{"formula": "(0 1 0) Ag1 Pt2 Ru3 surface", "sg": "Cm", "case": "4.1 Å film", "xc": "GGA-PBEsol", "density of states within about 0.2 eV of the Fermi energy [states/eV per atom]": 1.526}
{"formula": "Ba1 Sr2 Zn1", "sg": "P4mm", "xc": "GGA-PBEsol", "density of states within about 0.2 eV of the Fermi energy [states/eV per atom]": 1.029, "Voigt–Reuss–Hill shear modulus [GPa]": 11.35, "E_Hill [GPa]": 27.69, "elastic stiffness coefficient c11 [GPa]": 35.84, "elastic stiffness coefficient c12 [GPa]": 5.50, "elastic stiffness coefficient c13 [GPa]": 9.88}
{"formula": "ordered Si0.5Ge0.5", "sg": "C2", "case": "As_{Ge} center (site 2 of 3), 1 in 15", "xc": "GGA-PBEsol", "energy of substitution [eV]": 0.5}
{"formula": "(0 1 0) B2 Co1 Nb1 surface", "sg": "Pnma", "case": "6.3 Å film", "xc": "LDA", "remark": "doubtful: it includes the strain energy of another functional's geometry", "γ_surf [J m-2]": 3.9}